rev-vdW-DF2 gives the band of the Si-N stretch of NH2 bonded to Hf and Si (one mode per cell) at the reacting site after the step N-H* + Hf(NEtMe)4 → N-Hf(NEtMe)3* + HNEtMe on β-Si$_3$N$_4$(0001) with 6.0 NH$_2$/nm² and 6.0 NH/nm² (in-plane cell area of 1.5 nm²) (remark: not checked against measurements; the product may have lower forms) an infrared intensity per cell for polarization perpendicular to the surface of 14 km/mol.
DFT (PBEsol) predicts that the band of the bend of OH bonded to two Zr (the highest in wavenumber of 3 such; 3 modes per cell) at the reacting site before the step O-H* + MoO2Cl2 → O-MoO2Cl* + HCl on hydroxylated (001) surface of monoclinic ZrO$_2$ with 7.5 bridging OH groups per nm² (in-plane cell area of 1.1 nm²) (remark: not checked against measurements) has an infrared intensity per cell for polarization perpendicular to the surface of 4.6 km/mol.
r2SCAN+rVV10 gives the band of the bend of OH bonded to Si (one mode per cell) at the reacting site after the step O-H* + Hf(NEtMe)4 → O-Hf(NEtMe)3* + HNEtMe on OH/H-terminated Si(100)-(2×1) (one of each per dimer, all OH on the same side of the dimer row) (in-plane cell area of 1.2 nm²) (remark: not checked against measurements; the product may have lower forms) an infrared intensity per cell for polarization perpendicular to the surface of 14 km/mol.
rev-vdW-DF2 gives the band of the Si-O stretch of OH bonded to Si (2 modes per cell) at the reacting site after the step Hf-O-H* + SiH(NMe2)3 → Hf-O-SiH(NMe2)2* + HNMe2 (earlier: HfCl4 binds at O-H and loses Cl as HCl, then H2O replaces the grafted group's Cl with OH, releasing HCl (three times)) on low-cristobalite SiO$_2$(101) (single-silanol coverage: 4.9 nm⁻²) (in-plane cell area of 1.6 nm²) (remark: not checked against measurements; the product may have lower forms) an infrared intensity per cell for polarization perpendicular to the surface of 57 km/mol.
r2SCAN+rVV10 gives the band of the in-plane vibration of H bonded to three W (the lower in wavenumber of 2 such; one mode per cell) at the reacting site after the step EtSH → SEt* + H* (EtSH dissociates at a bond to H) on clean W(110) (in-plane cell area of 1.1 nm²) (remark: not checked against measurements; the product may have lower forms) an infrared intensity per cell for polarization perpendicular to the surface of 0.1 km/mol.
r2SCAN+rVV10 predicts that the band of the O-H stretch of hydrogen-bonded OH bonded to two Zn (one mode per cell) at the reacting site after the step O-H* + Si(OEt)4 → O-Si(OEt)3* + EtOH on amorphous InGaZnO$_4$ slab bearing 6.9 OH per square nanometer of surface (in-plane cell area of 1.2 nm²) (remark: not checked against measurements; one small patch, and a learned potential made the glass; the product may have lower forms) has an infrared intensity per cell for polarization perpendicular to the surface of 100 km/mol.
r2SCAN+rVV10 gives the band of the skeletal bend at C bonded to two C, Mo and N (mixed with the symmetric Mo-N stretch of NH bonded to C and two Mo; the 3rd highest in wavenumber of 3 such; one mode per cell) at the reacting site after the step aniline → NHPh* + H* (aniline dissociates at a bond to H) on clean Mo(110) (in-plane cell area of 1.1 nm²) (remark: not checked against measurements; the product may have lower forms) an infrared intensity per cell for polarization perpendicular to the surface of 0.5 km/mol.
rev-vdW-DF2 predicts that the band of the rock of CH3 bonded to Si (the highest in wavenumber of 4 such; one mode per cell) at the reacting site after the step SiMe3(NMe2) → SiMe3* + NMe2* on bare (110) facet of InP (in-plane cell area of 1.5 nm²) (remark: not checked against measurements; the product may have lower forms) has an infrared intensity per cell for polarization perpendicular to the surface of 0.1 km/mol.
DFT (PBEsol) predicts that the band of the bend of OH bonded to two Al (the 3rd highest in wavenumber of 4 such; one mode per cell) at the reacting site after the step O-H* + HfCl4 → O-HfCl3* + HCl on amorphous Al$_2$O$_3$ slab bearing 7.2 OH per square nanometer of surface (in-plane cell area of 1.1 nm²) (remark: not checked against measurements; one small patch, and a learned potential made the glass; other bonds also changed, which the equation doesn't show; the product may have lower forms) has an infrared intensity per cell for polarization perpendicular to the surface of 22 km/mol.
DFT (PBEsol) gives the band of the C-C stretch of CH3 bonded to C (mixed with the skeletal bend at C bonded to three C and Pt; skeletal bend at Pt bonded to seven C and two Ru; one mode per cell) at the reacting site after the step Pt(MeCp)Me3 → Pt(MeCp)Me2* + Me* on Ru(0001), with a quarter layer of O in hcp hollows (2×2) (1.0 nm² cell) (remark: not checked against measurements; the product may have lower forms) an infrared intensity per cell for polarization perpendicular to the surface of 0.1 km/mol.
r2SCAN+rVV10 predicts that the band of the skeletal bend at CH bonded to two C and Co (the higher in wavenumber of 2 such; 2 modes per cell) at the reacting site after the step aniline → NHPh* + H* (aniline dissociates at a bond to H) on clean Co(0001) (in-plane cell area of 0.8 nm²) (remark: not checked against measurements; the product may have lower forms) has an infrared intensity per cell for polarization perpendicular to the surface of 0.5 km/mol.
r2SCAN+rVV10 gives the band of the symmetric Si-C stretch of CH3 bonded to Si (one mode per cell) at the reacting site after the step SiMe3(NMe2) → SiMe3* + NMe2* on bare (10$\bar{1}$0) facet of GaN (in-plane cell area of 1.0 nm²) (remark: not checked against measurements; the product may have lower forms) an infrared intensity per cell for polarization perpendicular to the surface of 4.6 km/mol.